SnCSi6 (P-42m, No. 111), substitutional boron impurity at the silicon site (B_Si) (next to 1 C), 1 out of 24; r2SCAN; density of states N(E) averaged over approximately E_F ± 0.4 eV: 0.185 states/eV per atom
Si4CGe3 (Amm2, No. 38); LDA (remark: doubtful: the average over energy may be far from the value at the Fermi level itself, and can even change the other way); density of states N(E) averaged over approximately E_F ± 0.4 eV: 0.135 states/eV per atom
α-Zr (P63/mmc); PBE; density of states N(E) averaged over approximately E_F ± 0.4 eV: 1.123 states/eV per atom; directionally averaged bare plasma frequency: 3.954 eV; ħω_p,ab: 3.810 eV; Drude plasma frequency for light polarized along c: 4.227 eV; directionally averaged resistivity–mean free path product: 13.68 10⁻¹⁶ Ω m²; resistivity–mean free path product in the basal plane: 16.00 10⁻¹⁶ Ω m²
Sb2Te3 (Immm, No. 71), neutral tellurium-site vacancy (V_Te) (site 1 of 4), calculated in a cell of 30 atoms; LDA; density of states N(E) averaged over approximately E_F ± 0.4 eV: 0.522 states/eV per atom
infinite-layer CaCuO2, neutral copper-site vacancy (V_Cu), calculated in a cell of 32 atoms; PBEsol; density of states N(E) averaged over approximately E_F ± 0.4 eV: 0.201 states/eV per atom
WC-type NbN (P-6m2, No. 187); PBEsol; density of states N(E) averaged over approximately E_F ± 0.4 eV: 0.127 states/eV per atom
TiCuAl4 (I-4m2, No. 119), substitutional platinum impurity at the copper site (Pt_Cu), 1 out of 4; LAK; density of states N(E) averaged over approximately E_F ± 0.4 eV: 0.375 states/eV per atom
TaWAl10 (P312, No. 149), neutral tantalum-on-aluminum antisite defect (Ta_Al) (site 2 of 5), calculated in a cell of 36 atoms; r2SCAN; density of states N(E) averaged over approximately E_F ± 0.4 eV: 0.226 states/eV per atom
Hf3Ge4Si2 (C222); LDA (VWN); density of states N(E) averaged over approximately E_F ± 0.4 eV: 0.372 states/eV per atom
Zr2TiN3 (P-3m1, No. 164); r2SCAN; density of states N(E) averaged over approximately E_F ± 0.4 eV: 0.336 states/eV per atom
CuAl7 (P2/m, No. 10); PBEsol; density of states N(E) averaged over approximately E_F ± 0.4 eV: 0.387 states/eV per atom
Zr2N (P42/mnm, No. 136), substitutional oxygen impurity at the nitrogen site (O_N), 1 out of 8; PBEsol; density of states N(E) averaged over approximately E_F ± 0.4 eV: 0.501 states/eV per atom
Ti8Si7Ge (C2/m, No. 12); PBEsol; density of states N(E) averaged over approximately E_F ± 0.4 eV: 0.600 states/eV per atom
rutile MoO2; LAK; density of states N(E) averaged over approximately E_F ± 0.4 eV: 0.227 states/eV per atom; spin polarisation in the vicinity of the Fermi level: 99.97 %; largest atomic spin magnetic moment: 1.918 μB
TiMoSi4 (P2/c), neutral Mo vacancy, 24-atom cell; PBEsol; density of states N(E) averaged over approximately E_F ± 0.4 eV: 0.359 states/eV per atom
MnVO4 (Cmmm, No. 65); PBEsol; density of states N(E) averaged over approximately E_F ± 0.4 eV: 0.442 states/eV per atom; spin polarisation in the vicinity of the Fermi level: -18.12 %; largest atomic spin magnetic moment: 2.265 μB
W2MoN3 (P-6m2, No. 187), neutral nitrogen-site vacancy (V_N) (next to 6 W), calculated in a cell of 24 atoms; PBE; density of states N(E) averaged over approximately E_F ± 0.4 eV: 0.506 states/eV per atom
Nb2S2SeTe (P3m1); PBE+rVV10L (remark: doubtful); density of states N(E) averaged over approximately E_F ± 0.4 eV: 0.799 states/eV per atom
WMo5 (P4/mmm), neutral Mo vacancy (site 2 of 3), 24-atom cell; PBEsol; density of states N(E) averaged over approximately E_F ± 0.4 eV: 0.687 states/eV per atom
NbTi3Si4 (Pmmm), under +1% of biaxial strain in the (001) plane (on the ordered crystal's own axes); r2SCAN+rVV10; density of states N(E) averaged over approximately E_F ± 0.4 eV: 0.551 states/eV per atom
Au2Cu (P-3m1), Fe substituting for Cu, 1 in 9; PBE; density of states N(E) averaged over approximately E_F ± 0.4 eV: 0.379 states/eV per atom; spin polarisation in the vicinity of the Fermi level: -22.80 %; M_tot per cell: 3.228 μB; largest atomic spin magnetic moment: 3.062 μB
CuAl2-type CrSb2 (I4/mcm, No. 140), neutral chromium-site vacancy (V_Cr), calculated in a cell of 24 atoms; PBE; density of states N(E) averaged over approximately E_F ± 0.4 eV: 0.680 states/eV per atom; spin polarisation in the vicinity of the Fermi level: 18.31 %; M_tot per cell: 13.69 μB; largest atomic spin magnetic moment: 2.610 μB
rock-salt HfN (Fm-3m); AM05; density of states N(E) averaged over approximately E_F ± 0.4 eV: 0.302 states/eV per atom
Ta3Al5 (Pmmm, No. 47), (010) biaxial strain, ε_∥ = +1.2%; PBE; density of states N(E) averaged over approximately E_F ± 0.4 eV: 0.486 states/eV per atom
Hf2NbTi5Si8 (Pmm2, No. 25), substitutional yttrium impurity at the hafnium site (Y_Hf) (site 1 of 2), 1 out of 4; r2SCAN; density of states N(E) averaged over approximately E_F ± 0.4 eV: 0.527 states/eV per atom
Nb3HfO8 (Immm), F substituting for O (site 3 of 5), 1 in 16; PBEsol; density of states N(E) averaged over approximately E_F ± 0.4 eV: 0.309 states/eV per atom
Hf3Zr3CN5 (Cm, No. 8); PBE; density of states N(E) averaged over approximately E_F ± 0.4 eV: 0.261 states/eV per atom
Nb3S4 (P63/m, No. 176); r2SCAN; density of states N(E) averaged over approximately E_F ± 0.4 eV: 0.415 states/eV per atom
Au3In (Pmmn), Ga substituting for In, 25% Ga; revTPSS (remark: doubtful); density of states N(E) averaged over approximately E_F ± 0.4 eV: 0.321 states/eV per atom
LaRu2Si2 (I4/mmm); PBEsol; density of states N(E) averaged over approximately E_F ± 0.4 eV: 0.480 states/eV per atom
Si3C (P3m1, No. 156); r2SCAN; density of states N(E) averaged over approximately E_F ± 0.4 eV: 0.204 states/eV per atom
NiAs-type CrTe, substitutional iodine impurity at the tellurium site (I_Te), x_I = 5.56%; LDA; density of states N(E) averaged over approximately E_F ± 0.4 eV: 0.673 states/eV per atom; spin polarisation in the vicinity of the Fermi level: 31.97 %; M_tot per cell: 63.97 μB; largest atomic spin magnetic moment: 3.433 μB